Task: estimate the r2SCAN result for rhombohedral CaZnSbH (space group R$\bar{3}$m).
Answer: volume 20.9 Å³/atom